RuAl(110)/ML arsenene by r2SCAN+rVV10 (remark: the sheet didn't stay whole) => unrelaxed work of separation 2.05 J/m², spacing 2.36 Å, work function of the contact 4.84 eV, change of vacuum level on adding the sheet -0.272 eV
tetragonal MgTa2O6(100)/tetragonal BaTiO3(100) heterojunction by r2SCAN+rVV10 with HSE06 band edges => valence offset (film less substrate) -0.373 eV, conduction offset (film less substrate) 0.786 eV